Simulation summary

Q: What does DFT (PBEsol) give for Pt₆Sr₄O₁₉ in I23, #197?
A: The computed E_gap is 0.00 eV.

Q: What does r2SCAN meta-GGA give for CoCaO₃ in Pnma, #62?
A: The E_f is -1.96 eV per atom.

Q: What does HSE06 hybrid DFT give for AlGa₃P₄ in I4̄2m, #121?
A: The net magnetic moment μ is 0.00 μB/atom.

Task: estimate the r2SCAN+rVV10 result for Os₃Ge₄As₃ in Im3̄m, #229.
Answer: crystallographic density Dx 11.00 g/cm³, energy relative to competing phases 60 meV per atom and cohesive energy per atom 5.23 eV per atom

Q: What does r2SCAN+rVV10 give for MoBeN₂ in P6₃mc, #186?
A: The G is 187 GPa and the modulus of elasticity in tension is 464 GPa.

Task: estimate the r2SCAN meta-GGA result for Cu3As in I-43d.
Answer: E_f 0.00 eV per atom
Experimentally, Cu3As (phase not stated) has a formation enthalpy of -0.0304 eV/atom (298 K).

Task: estimate the r2SCAN meta-GGA result for Hg₅Pd₃Na in P6/mmm, #191.
Answer: highest Γ-point phonon frequency without LO–TO splitting 211 cm⁻¹, minimum optical vibrational frequency 33 cm⁻¹ and ν(Na) for oscillation in unison with its own images 68 cm⁻¹

Task: estimate the r2SCAN meta-GGA result for Bi₃BaO₄SeI in C2/m, #12.
Answer: net magnetic moment μ 0.00 μB/atom

Q: What does r2SCAN+rVV10 give for AlGaSi₂As₂ in Pmn2₁, #31?
A: The crystallographic density Dx is 3.86 g/cm³, the energy relative to competing phases is 23 meV per atom and the cohesive energy per atom is 4.08 eV per atom.

Q: What does r2SCAN meta-GGA give for Al₃PtO₆H₂(0001) surface in P3̄m1, #164?
A: The surface energy σ is 0.71 J/m2.

Task: estimate the r2SCAN meta-GGA result for In₃Tl₃Se₂S₄(0 0 1) surface in C2/m, #12 (alternative termination).
Answer: surface energy σ 0.50 J/m2

Task: estimate the a model fitted to full electron-phonon transport (PBEsol, on bands fitted to HSE06's, with spin-orbit coupling) result for B3 AlSb (carriers: electrons).
Answer: n-type PF_max 46 μW/(cm K²)